Calculations on the gas-phase dissociative electron attachment e⁻ + n-C3F7I → CF3CFCF2I⁻ (as loosely held pieces) + F (parent molecule: heptafluoro-1-iodopropane) with B2GP-PLYP-D3(BJ)//ωB97X-D3(BJ) (remark: not checked against measurements) yield a thermochemical reaction threshold ΔE(0 K) of 1.28 eV. With r2SCAN+rVV10, we obtain for magnesium-doped ZrO2, antipolar orthorhombic phase (Pbca), 6.25% of cation sites doped, 3.12% of oxygen sites vacant as compensation (fully relaxed Zr30Mg2O62 supercell, one special quasi-random structure) a mean Bader charge on Mg atoms of 1.77 e, a mean Bader charge on Zr atoms of 2.68 e and a mean Bader charge on O atoms of -1.35 e.